DFT results

compound & symmetry & theory & formation energy per atom [eV per atom] \\
\hline
Ba$_{2}$MgAg$_{3}$As$_{4}$ & P$\bar{4}$m2 & r²SCAN & -0.69 \\
C9H11O3N & P1 & r²SCAN+rVV10 & -0.30 \\
ordered Hf$_{0.5}$Zr$_{1.5}$Sn & P$\bar{4}$m2 & r²SCAN & -0.49 \\
Li$_{4}$CuNBr$_{2}$ & Immm & r²SCAN & -1.04 \\
Cr3Ni & Cmmm & r²SCAN & 0.07 \\
SrGaIrO$_{6}$ & P312 & r²SCAN & -1.60 \\
Ba2CePaN4 & P2/m & r²SCAN & -1.42 \\
Rb$_{2}$MnTeO$_{6}$ & P$\bar{3}$1c & r²SCAN+U & -1.69 \\
Mn$_{2}$PaO$_{6}$ & I4/mmm & r²SCAN+U & -2.60 \\
TmPdGa2 & Cmcm & r²SCAN & -0.86 \\
Ba$_{3}$Lu$_{2}$TcO$_{9}$ & P$\bar{3}$m1 & r²SCAN & -3.02 \\
YZrIr$_{2}$Ga$_{4}$ & Amm2 & r²SCAN & -0.79 \\
MgFeRh$_{2}$ & P4/mmm & r²SCAN & -0.41 \\
Zr3NbC4 & Cmmm & r²SCAN & -0.93 \\
AcSbO$_{2}$Se & Cmcm & r²SCAN & -2.27 \\
EuMoF$_{6}$ & R$\bar{3}$ & r²SCAN+U & -3.36 \\
Pd$_{2}$GaSb & P2$_{1}$/c & r²SCAN & -0.51 \\
Zr$_{3}$AgO & Pm$\bar{3}$m & r²SCAN & -1.11 \\
Na$_{4}$MgCdPb$_{2}$ & P$\bar{6}$m2 & r²SCAN & -0.25 \\
LaFeSi$_{2}$ & P2$_{1}$/m & r²SCAN & -0.57 \\
LiMnV(PO$_{4}$)$_{3}$ & P$\bar{1}$ & r²SCAN+U & -2.38 \\
InV$_{2}$Cl$_{6}$ & P$\bar{3}$1m & r²SCAN+U+rVV10 & -1.42 \\
Cs2AgSbBr6 double perovskite & Fm-3m & r²SCAN+rVV10 & -1.24 \\
RbTl$_{3}$Cl$_{4}$ & Cmmm & r²SCAN+rVV10 & -1.45 \\